First-principles data

crystal, space group, case, functional, remark, result
dissociation of PtOCl into PtO and Cl in the gas phase, -, -, r2SCAN-D4//ωB97X-D3(BJ), not checked against measurements; a ground state's spin is unsure, bond dissociation energy at 0 K 3.52 eV
an isolated pair of neutral Mn and W atoms, -, "lowest electronic state found, head-on collision, by centre-of-mass energy", scalar-relativistic LDA, "not checked against measurements; lacks spin-orbit coupling, which matters here", distance of closest approach (at 1 eV) 1.496 Å; distance of closest approach (at 3 eV) 1.455 Å; distance of closest approach (at 10 eV) 1.362 Å; distance of closest approach (at 30 eV) 1.225 Å; distance of closest approach (at 100 eV) 1.028 Å
gaseous MgS, -, name: magnesium monosulfide, ωB97M-V without VV10//ωB97X-D3(BJ), not checked against measurements, mean static electronic polarizability 11.3 Å³
layered hexagonal (held flat) GaN with Ge on 18.8% of the cation sites and compensating vacancies on 6.25% of the cation sites, -, "stress-free, one quasi-random Ga36Ge9N48 cell", PBEsol, not checked against measurements, lattice constant a 3.293 Å; lattice constant c 4.686 Å
Ti, P6₃/mmc, "interstitial O at the prismatic ⟨a⟩ edge dislocation, dislocation with 1/3⟨11-20⟩ Burgers vector on the (11̄00) slip plane, line sense along [0001], supercell length 9.2 Å per defect along the line", RPBE on PBEsol geometries, "the same calculation in r2SCAN missed its lab check in other metals; may be wrong, to judge by measurements", binding energy to the dislocation (positive if they attract) 0.08 eV
a free-standing (011) film of 6 cation layers cut from polar orthorhombic (Pca21) HfO2, -, "polar axis c, with 3 H2O taken up on each face and 1 × (H⁺ taken off on the positive face and H⁺ added on the negative face) per 37 Å² cell", HSE06 on r2SCAN+rVV10 geometries, not checked against measurements; some molecules are loosely bound and turn easily; sensitive to the arrangement of H; the k-mesh can miss a band edge, ionisation energy (polarization's positive face) 7.27 eV; ionisation energy (polarization's negative face) 7.41 eV; electron affinity (polarization's positive face) 1.01 eV; electron affinity (polarization's negative face) 1.15 eV; calculated band gap (counting any surface states) 6.26 eV
amorphous Si₃N₄ surface with 4.3 NH₂ nm⁻² and 4.3 NH nm⁻², -, "reaction [C2H3O2]* + MoOF4 → F* + [C2H3O2]MoOF3 at a full inhibitor layer of acetic acid (bound by AcOH + NH2* → C2H3O2* + NH3; 4.3 per nm²), less one molecule per cell,, 1.16 nm² supercell, gas pressure 10 Pa", transition-state theory on HSE06-D3(BJ)//r2SCAN+rVV10, "not checked against measurements; from a constrained structure, not a true saddle; its edge-sharing tetrahedra may be unusually reactive; one patch of a glass that a learned potential made; the slab has a lower form; with estimated vibrations", "log10 of the net rate per site in s⁻¹, ignoring competing reactions (250 °C) -7.6; log10 of the net rate per site in s⁻¹, ignoring competing reactions (400 °C) -5.9; log10 of the net rate per site in s⁻¹, ignoring competing reactions (550 °C) -4.8"
4H-SiC, -, "fluorine at the carbon position, at the h site of C, total magnetic moment 1 μ_B for q = 0 and 0 μ_B for q = -1, metastable configuration for q = 0", DD-r2SCAN, such values missed their lab check, emission width at 0 K (hole capture at charge -1) 0.49 eV
CH₂CNC adsorbed on the Co(0001) surface, -, -, rev-vdW-DF2, this method missed its lab check, "formation energy (against CH4(g), NH3(g) and H2(g)) 4.73 eV"
fourth intermediate in the aqueous cleavage of the Si-O bond of Si(OSiH3)F2-OSiH3 (a cluster model of SiO2) by water (helped by NH4⁺), -, "3 further explicit waters, etchant at 1 mol/L, associative path; at this point: adduct", ωB97M-V/SMD//B3LYP-D4, -, Si-O Wiberg bond order (bond to the leaving group) 0.37; intrinsic atomic orbital charge on the central Si 1.98 e; intrinsic atomic orbital charge on the leaving O -0.85 e
Pd₂Si, P6̄2m, "free-standing 0.65 nm thick (11-20) film, [11̄00] transport at 300 K, asymmetrically terminated film of 10 atomic planes, Pd outermost on top with the next Pd plane 0.44 Å below the cut", PBEsol on rescaled r2SCAN geometries, not checked against measurements, ballistic conductance per width (Fermi level shifted by -0.2 eV) 4.08 G₀/nm; ballistic conductance per width (Fermi level shifted by -0.1 eV) 4.10 G₀/nm; ballistic conductance per width (Fermi level shifted by +0.1 eV) 3.13 G₀/nm; ballistic conductance per width (Fermi level shifted by +0.2 eV) 2.64 G₀/nm
cubic diamond (C), -, "substitutional copper atom, net magnetization 3 μB (q = 0), 2 μB (q = -1)", r2SCAN, this method missed its lab check, transition level above valence band (0/-1) 2.28 eV; transition level below conduction band (0/-1) 2.08 eV
melt-quenched amorphous InGaZnO₄ (quench rate 270 K/ps), -, "O atom (bonded to 2 In and 2 Zn; 3.73 Å from the defect) at an O vacancy holding two H (charge +2; as one H on metal and a hydroxyl; the missing O was bonded to 2 In and 1 Ga; nearest metals Ga at 1.8 Å, In at 2.4 Å, Zn at 2.9 Å, In at 3.0 Å and In at 3.7 Å)", r2SCAN, such values missed their lab check; a learned potential made the glass, quadrupole coupling C_Q of ¹⁷O 5.24 MHz; field-gradient asymmetry η 0.47
bare TiN(100), -, "reaction HfCl4 → HfCl3* + Cl* at a full inhibitor layer of bis(dimethylamino)dimethylsilane (bound by SiMe2(NMe2)2 → SiC4H12N* + C2H6N*; 1.1 per nm²), 1.78 nm² cell, gas at 10 Pa", transition-state theory on rev-vdW-DF2//r2SCAN+rVV10, not checked against measurements; its electronic state is in doubt; with estimated vibrations, "Arrhenius activation energy of the reaction from the adsorbed state (250 °C) 0.69 eV; log10 of the rate constant of the reaction from the adsorbed state in s⁻¹ (250 °C) 6.4; log10 of the forward rate per site in s⁻¹, ignoring the reverse reaction (250 °C) 4.1"
an antiparallel bilayer of HfSe2 in AbC AcB stacking, -, "at +4% biaxial strain, sites lettered from the bottom, anions in capitals", LDA, not checked against measurements, interlayer spacing between the facing atomic planes 2.987 Å; electrostatic potential step (vacuum above minus below) 63.3 mV; interlayer shear mode of rigid layers 11.7 cm-1; interlayer breathing mode of rigid layers 28.0 cm-1; mean electrostatic potential at the upper layer's atoms minus the lower's 50.4 mV
rutile-structured TiO₂ with Ti-site co-substitution of 1 Ga and 1 P per 8-f.u. supercell, -, "lowest-energy configuration in the search, zero-stress geometry, symmetry Cm, a ≤ b along the parent rutile axes", r2SCAN+rVV10, not checked against measurements; functionals give different space groups, lattice constant a 4.569 Å; lattice constant b 4.569 Å; lattice constant c 2.902 Å; volume per formula unit 30.27 Å³; largest deviation of a cell angle from 90° 1.4 degrees
unsupported 5-cation-layer (111) slab cleaved from ferroelectric o-ZrO₂ (Pca21), -, "polarization along c, HF adsorbed on both sides, 1 per side per 46 Å² surface cell", r2SCAN+rVV10, not checked against measurements; it may have no barrier to the lower form; only metastable, mean cation Bader charge in cation layer 1 (counted from the polarization's positive face) 2.67 e; mean cation Bader charge in cation layer 2 (counted from the polarization's positive face) 2.68 e; mean cation Bader charge in cation layer 3 (counted from the polarization's positive face) 2.68 e; mean cation Bader charge in cation layer 4 (counted from the polarization's positive face) 2.68 e; mean cation Bader charge in cation layer 5 (counted from the polarization's positive face) 2.68 e
adsorbate-free Ir(111), -, "O atom (in ClMoO2; bonded to Mo, and to Ir of the surface; one of 2 alike) of the adsorbed product of the step MoO2Cl2 → MoO2Cl* + Cl*, adsorbed at an areal density of 0.98/nm²", r2SCAN ΔSCF on r2SCAN+rVV10 geometries, "its lab check passed, but had no case like this; the product may have lower forms", "core-level O 1s binding energy (from the Fermi level, calibrated to one measured line) 530.07 eV"
"aqueous etch step in which H2O, aided by the F⁻ ion, breaks the Si-Ge bond of the SiGe model cluster Si(GeH₃)(OH)₂-GeH₃", -, "3 extra explicit H2O, [etchant] = 1 M, direct route, no adduct", ωB97M-V/SMD//B3LYP-D4, this method missed its lab check; the change with temperature is unreliable; ωB97M-V's barriers for Ge and SiGe are far above those from measured etch rates, "Gibbs energy barrier at 80 °C (largest rise from the reactants or any minimum reached first) 69.3 kJ/mol; log10 of the Eyring rate per bond in s⁻¹ (80 °C, 1 mol/L of etchant) 2.6"
gaseous SbCl2(OMe)⁻, -, "doublet, anion of: dichloro(methoxo)antimony", ωB97X-D3(BJ), -, Sb-Cl distance (center to ligand) 2.590 Å; Sb-O distance 1.964 Å; Cl-Sb-Cl angle 162 degrees; Cl-Sb-O angle 88 degrees
C36 TiCr₂, P6₃/mmc, r²SCAN geometry, LAK, -, "product ρλ of resistivity and mean free path (constant mean free path, along a) 15.9 ×10⁻¹⁶ Ω m²; product ρλ of resistivity and mean free path (constant mean free path, along c) 17.1 ×10⁻¹⁶ Ω m²; product ρλ of resistivity and mean free path (constant mean free path, from the conductivity's mean over directions) 16.3 ×10⁻¹⁶ Ω m²"
commensurately strained AlAs on (001) GaAs, -, model's 16 As atoms bonded to two Al and two Ga in the GaAs in a stack, PBEsol on HSE06 geometries, atoms' shifts narrowly missed their lab check; one small model of the interface, mean initial-state As 3d binding-energy shift (relative to the mean line inside the GaAs) -0.18 eV; lowest initial-state As 3d binding-energy shift (relative to the mean line inside the GaAs) -0.20 eV; highest initial-state As 3d binding-energy shift (relative to the mean line inside the GaAs) -0.16 eV
amorphous phase of In-Ga-Zn-O with 1:3:6 cation stoichiometry, -, hydroxyl's O at interstitial H (charge -1; with two electrons trapped on metals), LAK on r2SCAN geometries, such values missed their lab check; a learned potential made the glass; some sites may ionize in a larger cell; some sites include a lasting rearrangement of the glass; most sites are probably less stable than at charge +1, size of the quadrupole coupling C_Q of ¹⁷O (mean over 16 sites) 5.66 MHz; size of the quadrupole coupling C_Q of ¹⁷O (lowest of 16 sites) 4.18 MHz; size of the quadrupole coupling C_Q of ¹⁷O (highest of 16 sites) 7.21 MHz; scatter (1σ) of the size of the quadrupole coupling C_Q of ¹⁷O (over 16 sites) 0.94 MHz; size of the quadrupole coupling C_Q of ¹⁷O (mean over the 6 sites where it's bonded to 1 Ga and 2 Zn) 5.25 MHz; size of the quadrupole coupling C_Q of ¹⁷O (mean over the 3 sites where it's bonded to 2 Zn) 5.72 MHz
single ruthenium adatom on Cu(111) whose surface layer is a quarter Ag, -, -, RPBE, the same calculation in r2SCAN+rVV10 missed its lab check on metal adatoms; the added element's arrangement is assumed, adsorption energy from the free atom (negative if bound) -2.958 eV
wurtzite-type AlN with lithium substituted on 12.5% and hafnium on 25% of the cation sites, -, "σ = 0, single SQS configuration, Al₃₀Hf₁₂Li₆N₄₈", PBEsol, the same calculation in r2SCAN+rVV10 missed its lab check, optical permittivity perpendicular to c 5.48; optical permittivity along c 5.93
N absorbed interstitially just under the Si-terminated (111) surface of TiSi₂ (C54), -, "axes a < b < c, 1.5 N atoms/nm², most stable site up to 2.15 Å deep", rev-vdW-DF2, the clean surface is partly reconstructed, height of N above the clean surface's top atoms -0.73 Å; distance from N to the nearest Si 1.84 Å; distance from N to the nearest Ti 1.97 Å; Bader charge of N -1.99 e
c-BAs, -, nitrogen at the arsenic position, HSE06, -, "distance from the N atom to its nearest neighbour, B (charge 0) 1.72 Å; displacement of the N atom from the lattice site (charge 0) 0.02 Å; distance from the N atom to its nearest neighbour, B (charge -1) 1.54 Å; displacement of the N atom from the lattice site (charge -1) 0.50 Å"
hexagonal La2O3, P-3m1, "Al on La's site, net spin 0 μB at charge 0 and 1 μB at charge -1", HSE06, depends on the cell's size, transition level above valence band (0/-1) 4.81 eV; transition level below conduction band (0/-1) 0.43 eV
amorphous AlN, -, "one H2 molecule, at one cell's bottleneck, in a ring of 3 Al and 3 N atoms, centred 1.63 Å from the nearest atom of the undisturbed glass, closest contact H to N 1.67 Å", r2SCAN on r2SCAN+rVV10 geometries, "not checked against measurements; a learned potential made the glass; for the intact gas, which may also react with the glass", "barrier to permeation (highest point of the easiest path through the glass, relative to the free gas) 5.00 eV; barrier to diffusion (highest point of the easiest path through the glass, relative to the lowest site) 4.30 eV"
MgO, Fm-3m, "Cl migration by the vacancy mechanism, path: the lowest for long-range travel, on O's site, paired with a vacancy of O, charge +1", HSE06, not checked against measurements, migration barrier 4.67 eV
amorphous phase of In-Ga-Zn-O with 2:2:1 cation stoichiometry, -, "Ga atom (bonded to 4 O at 1.85 to 1.89 Å), non-defective cell, melt-quench realization 7", HSE06 on r2SCAN geometries, such values missed their lab check; a learned potential made the glass, quadrupole coupling C_Q of ⁷¹Ga 25.9 MHz
dissociation of adsorbed MoO₂ into adsorbed MoO and O on Si-precovered Mo(321) (16.2 Si atoms per nm²), -, supercell area of 1.11 nm², r2SCAN+rVV10//rev-vdW-DF2, "the same calculation in rev-vdW-DF2 missed its lab check on clean surfaces' barriers; the surface itself rearranges; the barrier may be far too high, as the path may not begin at the reactant's lowest pose; the saddle has no imaginary mode on a rigid slab", activation barrier from the adsorbed reactant 1.72 eV